Computed values

formula  system  theory  remark  SAM thickness (uncoated surface's top atom to molecules' top atom, H atoms excluded) [Å]
H-passivated Si(110) surface with one H per top-layer Si  ordered monolayer of the alkene C12H7F17 (Si-H* + R-CH=CH2 → Si-CH2CH2R*, R = 1H,1H,2H,2H-perfluorodecyl), grafting density 3.19 molecules/nm², 2 per simulation cell  rev-vdW-DF2  this kind of calculation missed its lab check  13.9
clean Ta(110)  ordered monolayer of the carboxylic acid C7HF5O2 (R-COOH → RCOO* + ½ H2, R = pentafluorophenyl), grafting density 4.35 molecules/nm², 2 per simulation cell  rev-vdW-DF2  this kind of calculation missed its lab check; a carboxylate has bent over, and binds through its carbon too  7.3